Measurements on NaCl (Fm-3m) find a refractive index of 1.544 (rocksalt, white light).
Task: estimate the r²SCAN with independent particles and r²SCAN's gap, at long wavelengths result for NaCl (at the r2SCAN geometry).
Answer: index of refraction (n) 1.61 and double refraction 0.000

Task: estimate the PBE+U result for W2Na2O7 (space group Cmce) (remark: of the electrons alone, at long wavelengths).
Answer: index of refraction (n) 1.77 and double refraction 0.189